First-principles data

Task: estimate the r2SCAN result for chlorine-site selenium in orthorhombic calcium chloride in Pnnm (1/16 substitution).
Answer: computed max. energy gap near EF 3.493 eV and computed electronic gap between occupied and empty levels 1.319 eV
In experiments on undoped CaCl2 (Pnnm), the band gap is 10.5 eV (single crystal, XPS and quantum yield).

Task: estimate the r2SCAN result for neutral antisite aluminum on the silver sublattice in monoclinic AgAl₆ in C2/m (28 atoms/cell).
Answer: DOS within ~0.4 eV of EF 0.334 states/eV per atom

Q: What does PBEsol+D3 give for the trigonal Zn₃SeTe₂ (112̄0) surface in P3m1 (film 4.3 angstroms in thickness)?
A: The surface energy per unit area is 0.46 J m-2.

Task: estimate the LDA result for the (11-20) surface of Zn2SSe in P3m1 (5.8 Å film).
Answer: computed Eg^dir 2.382 eV

Task: estimate the PBE0@PBE result for CuPt-type InGaP₂.
Answer: computed band gap Eg 2.10 eV
As measured, InGaP2 (R3m) has a band gap of 1.85 eV (CuPt-ordered, 298 K, ordered alloy, smallest gap observed).

Q: What does MACE-MPA-0 (machine-learned potential) give for the cubic niobium(IV) carbide (110) surface in F4̄3m (film 5.1 angstroms in thickness)?
A: The surface energy per unit area is 1.86 J m-2.
As measured, NbC (Fm-3m) has a mean surface energy of 2.35 J/m².

Task: estimate the vdW-DF-C09 result for the zinc-blende gallium(III) arsenide (110) surface (film 12.1 angstroms in thickness).
Answer: surface energy per unit area 0.81 J m-2
Experimentally, it has a surface energy of 0.87 J/m² ((110) face, fracture energy, fracture experiments).

Q: What does PBEsol give for Al3GaP4 in P-43m?
A: The computed band gap Eg is 1.49 eV.

Q: What does PW91 give for the fcc cobalt (111) surface (film 16.2 angstroms in thickness)?
A: The magnetic moment per atom is 1.66 μB/atom.

Task: estimate the MEAM (force field) result for orthorhombic FePd₃ in Pmmm (remark: without LO-TO splitting).
Answer: maximum zone-center phonon frequency (no LO-TO splitting) 196 cm⁻¹

Q: What does PET-OMat-S (machine-learned potential) give for the monoclinic BiSb₃SeTe₅ (010) surface in Cm (film 6.4 angstroms in thickness)?
A: The surface energy per unit area is 0.26 J m-2.

Q: What does vdW-DF-cx give for sulfur-site chlorine in hexagonal Ga₂SeS in P6̄m2 (1/8 substitution) (remark: doubtful: it includes the strain energy of another functional's geometry)?
A: The ΔE_sub is 0.89 eV.

Q: What does PBE give for the rhombohedral lithium indium oxide (112̄0) surface in R3̄m (film 9.5 angstroms in thickness) (remark: doubtful: it includes the strain energy of another functional's geometry)?
A: The surface energy per unit area is 1.25 J m-2.

Task: estimate the LDA result for a neutral native tungsten interstitial in hexagonal NbWS₄ in P6̄m2 (24 atoms/cell).
Answer: DOS within ~0.4 eV of EF 0.315 states/eV per atom

Task: estimate the PBE+D3 result for zinc-site indium in a sheet of zinc thiogallate (1/4 substitution).
Answer: work function 3.49 eV

Q: What does r2SCAN give for the monoclinic Au₃CuSn₄ (100) surface in C2/m (film 10.8 angstroms in thickness) (remark: doubtful)?
A: The DOS within ~0.2 eV of EF is 0.423 states/eV per atom.